Calculated properties

Task: estimate the the Bethe-Salpeter equation (on r2SCAN's bands, from G0W0's gap) result for NH4Na2Tl3Be2InAlF14 (P1, #1).
Answer: theoretical photon energy of the first bright exciton (counted from G0W0's gap) 5.53 eV

Task: estimate the DFT (r2SCAN) result for BaSr3Zn4Sn19 (R3m, #160).
Answer: theoretical least direct gap 0.12 eV

Q: What does r2SCAN+rVV10 give for CsBaSr2 (Fm-3m, #225)?
A: The theoretical band gap is 0.00 eV.

Task: estimate the DFT (r2SCAN) result for a (110) slab of Gd3GaO6 (Cmc2_1, #36).
Answer: surface energy 1.06 J/m2

Task: estimate the DFT (r2SCAN) result for LiZrPtIn (F-43m, #216).
Answer: density 9.83 g/cm³, energy above competing phases -74 meV/atom and cohesive energy 4.71 eV/atom

Task: estimate the DFT (r2SCAN) result for the (210) surface of Ta3Cu (Pm-3n).
Answer: work function 4.31 eV

Q: What does DFT (r2SCAN) give for CoMoTe4 (P6_3/mmc, #194)?
A: The phonon-limited resistivity at 300 K along the best direction in r2SCAN is 143.97 μΩ cm, the ratio of the highest to the lowest resistivity by direction in r2SCAN is 9.90, the phonon-limited resistivity at 77 K by Ziman's formula in r2SCAN is 43.92 μΩ cm, the rise of the phonon-limited resistivity with temperature at 300 K in r2SCAN is 0.345 % per K, the Drude lifetime of the electrons at 300 K in r2SCAN is 4.4 fs and the plasma energy in r2SCAN is 2.33 eV.

Task: estimate the DFT (r2SCAN) result for a (011) slab of LaIrSb3 (Pbcm, #57).
Answer: surface energy 0.89 J/m2

Q: What does anisotropic Eliashberg theory in r2SCAN give for La3Rh9SiB5 (P-6m2) (spin-orbit: if heavy)?
A: The superconducting temperature by anisotropic Eliashberg theory in r2SCAN, with any correction for spin-orbit coupling is 1.2 K.

Q: What does DFT (r2SCAN) give for LiNi4O5 (C2/m)?
A: The bulk modulus is 188 GPa.

Q: What does DFT (r2SCAN) give for ScZr (P-6m2, #187)?
A: The shear modulus is 41 GPa and the Young's modulus is 104 GPa.

Task: estimate the derived from AMSET without the carriers' screening of phonons (r2SCAN's bands fitted to HSE06's, with spin-orbit coupling), and from the phonons' Boltzmann equation (r2SCAN) result for Zn2AuGaTe4 (I-42m, #121) (temperature: 600, bands: hse06, carriers: holes, doping: 19).
Answer: peak figure of merit with holes at 600 K for the lattice scaled from 300 K 0.96